Task: estimate the r2SCAN+rVV10 result for the band of the symmetric N-H stretch of weakly hydrogen-bonded NH2 bonded to Al (4 modes per cell) at the reacting site after the step N-H* + MoO2Cl2 → N-MoO2Cl* + HCl on AlN(10-10), with one NH2 on each top Al and one H on each top N (0.9 nm² cell) (remark: the product may have lower forms).
Answer: harmonic vibrational frequency of the band's lowest mode 3433 1/cm, max. harmonic freq. in the band 3471 1/cm, harmonic vibrational wavenumber for light polarised along the surface normal 3455 1/cm and band position (harmonic, electric vector parallel to the surface) 3439 1/cm

Task: estimate the RPBE//rev-vdW-DF2 result for CHC adsorbed on Rh(111) precovered with 4.0 CO per nm² (1.01 nm² cell) (remark: the same calculation in rev-vdW-DF2 missed its lab check on clean surfaces).
Answer: formation energy w.r.t. CH4(g) + H2(g) 3.33 eV and ΔΔE_ads vs. clean surface (positive = weaker binding) 0.12 eV

Task: estimate the ωB97M(2)//PBE0-D3(BJ) result for the gas-phase reaction SiMe2(NH2)2 → SiMe2(NH2) + NH2 (remark: not checked against measurements).
Answer: bond dissociation enthalpy at 298 K 464.4 kJ mol⁻¹

Q: What does CCSD(T)//ωB97X-D3(BJ) give for the gas-phase dissociative ionization e⁻ + (CH2SiH3)2 → SiH3CH2CH2SiH2 + H⁺ + 2 e⁻ (parent molecule: 1,4-disilabutane) (remark: not checked against measurements)?
A: The thermochemical threshold E_th(0 K) is 17.52 eV.

Task: estimate the LAK on r2SCAN geometries result for an O atom (bonded to 2 In and 1 Ga; 3.22 Å from the defect) at interstitial H (charge +1; as a hydroxyl; nearest metals Ga at 2.4 Å, Zn at 2.8 Å, In at 2.8 Å, In at 3.4 Å and In at 3.5 Å) in amorphous mixed oxide of indium, gallium and zinc in the atomic proportions 2:3:1 (remark: such values missed their lab check; a learned potential made the glass).
Answer: ¹⁷O quadrupolar coupling constant C_Q 4.71 MHz

Q: What does HSE06 (partly with r2SCAN force constants) + T-matrix and Boltzmann transport give for substitutional scandium on the gallium site (Sc_Ga) in beta-Ga2O3 (octahedral Ga site, neutral, averaged over directions) (remark: the same calculation in r2SCAN missed its lab check)?
A: The 300 K lattice thermal conductivity at a defect density of 1E17 cm-3 is 16.2 W/m-K, the κ_lat(300 K) at a defect concentration of 1×10¹⁸ cm⁻³ is 16.2 W/m-K, the k_L (300 K, defect conc. 1e19 cm⁻³) is 16.2 W/m-K, the lattice thermal conductivity at room temperature for a defect concentration of 1 × 10²⁰ cm⁻³ is 15.8 W/m-K and the κ_ph (T = 300 K, n_def = 1 × 10²¹ cm⁻³) is 13.3 W/m-K.

Q: What does r2SCAN-D4//ωB97X-D3(BJ) give for gaseous AsH2Ph (name: phenylarsine) (remark: not checked against measurements)?
A: The ionization energy without geometry relaxation is 8.96 eV and the adiabatic IP is 8.25 eV.

Task: estimate the DFT (r2SCAN) result for Hf3Al3C5 (P63/mmc).
Answer: a-axis lattice constant 3.318 Å and lattice parameter c 27.402 Å